DFT results

When a C atom (bonded to 2 O and C) of intact adsorbed EtCOOH on monoclinic HfO2(-111) fluorinated to 18.3 F atoms/nm² (coverage 0.76 per nm²) is calculated with r2SCAN ΔSCF on r2SCAN+rVV10 geometries (remark: not checked against measurements; the surface is metastable, as it has a lower form; a bond of the surface opens; less sure, as electrons probably drifted into a level that the hole pulls down), the core-level C 1s binding-energy shift (relative to C bonded to 2 O and C in gaseous EtCOOH) is 1.07 eV and the final-state (screening) part of the C 1s shift (relative to C bonded to 2 O and C in gaseous EtCOOH) is -1.45 eV. When a C atom (in C3H9O4Si; bonded to 3 H and C) of the adsorbed product of the step O-SiHMe(OEt)* + O3 → O-SiH(OEt)(OOOMe)* (earlier: SiHMe(OEt)2 binds at O-H and loses OEt as EtOH) on (101) face of alpha-cristobalite SiO2 carrying 4.9 hydroxyls per square nanometre as single silanols (coverage 0.61 per nm²) is calculated with PBEsol ΔSCF on r2SCAN+rVV10 geometries (remark: not checked against measurements; the product may have lower forms), the core-level C 1s binding-energy shift (relative to C bonded to 3 H and C in gaseous SiHMe(OEt)2) is -0.21 eV.